crystal & symmetry & case & method & remark & result & experimental value \\
\hline
VBrCl & P3m1 & - & LDA & not the ground state & elastic tensor component C$_{33}$ 40.58 GPa; elastic tensor component C$_{44}$ 13.22 GPa; polycrystalline Poisson's ratio ν (Hill average) 0.286 & - \\
hexagonal ZnBaOSe & P6$_{3}$mc, hexagonal & constrained to the BaZnOS lattice & HSE06 & - & computed VBM–CBM gap 3.41 eV & - \\
trigonal Mo$_{2}$Nb$_{2}$CN$_{3}$ & P3m1, trigonal & - & optPBE-vdW & - & DOS within ~0.2 eV of E$_{F}$ 0.273 states/eV per atom & - \\
monoclinic OsRb$_{2}$O$_{2}$F$_{4}$ & C2/m, monoclinic & +0.75% shear, axes [010] and [100] & r²SCAN & - & total (electronic + ionic) dielectric constant 7.3 & - \\
triclinic Pb$_{3}$ZrSr$_{4}$O$_{12}$ & P-1, triclinic & - & r²SCAN & - & atomic volume 14.5 Å3/atom & - \\
Mo7Ge & Pm-3 & - & LDA & doubtful: it includes the strain energy of another functional's geometry & formation energy per atom 0.02 eV per atom & - \\
hexagonal Al$_{3}$PtNb$_{2}$ & P6$_{3}$/mmc, hexagonal & - & HSE06 & - & formation energy per atom -0.81 eV per atom & - \\
trigonal Mo$_{2}$ZrSiC$_{4}$ & P3m1, trigonal & - & HSE06 & - & atomic volume 12.7 Å3/atom & - \\
tetragonal AgCu$_{2}$Pd & P4/mmm, tetragonal & - & r²SCAN & without LO-TO splitting & ω$_{max}$(Γ) 218 cm-1 & - \\
tetragonal CuNi$_{3}$ & I4/mmm, tetragonal & - & r2SCAN+rVV10 & - & atomic volume 10.6 Å3/atom & - \\
rhombohedral BiCsS$_{2}$ & R-3m, rhombohedral & - & HSE06 & - & computed smallest direct gap 2.385 eV & BiCsS2 (β, CsSbS2 type, P21/c): band gap = 1.43 eV \\
monoclinic PNO & Cc, monoclinic & - & B1WC & - & computed VBM–CBM gap 6.56 eV & - \\